Calculated properties

PET-OMAD-S (machine-learned potential) gives Ti4GaC2S [P-6m2] a G_VRH of 113.3 GPa, an E_VRH of 272.4 GPa, a c11 of 295.7 GPa, a c12 of 82.15 GPa, a c13 of 85.34 GPa and a c33 of 275.2 GPa.

rMS-RPBEl predicts that the (112̄0) face of RbCrF₆ (rubidium chromium fluoride) [R3̄, No. 148] (3.8 Å film) has a conduction band minimum below the vacuum level of 6.9 eV.

rev-vdW-DF2 predicts that v(In) (q = 0) in intermetallic Sr₃RhIn₃Sn₂ [P31m, No. 157] (27-atom cell, from the pure elements) (remark: doubtful: it includes the strain energy of another functional's geometry) has an energy of formation of 1.5 eV.

SOGGA11 gives Ca₆SeTe₅ [C2/m, No. 12] a volume per atom of 32 A^3/atom.

PBEsol gives La(Eu) in EuFe₂Si₂ (europium iron silicide) [I4/mmm, No. 139] (1 in 5) an a-axis lattice constant of 3.952 Å, a c of 9.736 Å, an average distance from the dopant site to its 16 nearest neighbors of 3.126 Å and a ΔV_atom/V_atom of 1.049 %.

r2SCAN+SOC gives intermetallic HfNb₂Ga₃ [P2/m, No. 10] an electronic density of states near the Fermi level (within about 0.4 eV) of 0.426 states/eV per atom.

WC predicts that the (110) face of intermetallic ScAg₂Zn [Cmcm, No. 63] (10.2 Å film) has a calculated energy band gap of 0.0 eV.

HSE06 predicts that Cu(Pd) (next to 3 Ag, 6 Pd and 5 Sc) in intermetallic Sc₃Pd₄Ag [R3̄m, No. 166] (1 in 16) has an electronic density of states near the Fermi level (within about 0.4 eV) of 0.463 states/eV per atom.